Simulation summary

Compound & System & Functional & Remark & Result \\
\hline
free-standing ZrO$_{2}$ slab (parent phase: monoclinic P21/c, orientation: ($\bar{1}$11), cation layers: 6) & unpassivated slab, 2×1 in-plane supercell, 2 Al in place of Zr and 1 missing O per 89 Å², dopants in the second cation plane & r2SCAN+rVV10 & not checked against measurements & solution energy relative to corundum and monoclinic ZrO$_{2}$ 1.486 eV per Al; vacuum-level offset of the doped film minus that of the undoped film (dopant-side face relative to the opposite face) -0.21 eV \\
freestanding rutile-type GeO$_{2}$ (P42/mnm) nanosheet with (110) faces and a thickness of 6 cation layers & (2×1) slab cell, clean, 2 Al-for-Ge substitution and 1 V_O per 36 Å² surface unit cell, dopants in the surface cation plane & LDA on r2SCAN+rVV10 geometries & not checked against measurements & solution energy (taking up corundum and giving off rutile GeO2) 0.295 eV per Al; vacuum-level offset of the doped film minus that of the undoped film (dopant-side face relative to the opposite face) -0.67 eV \\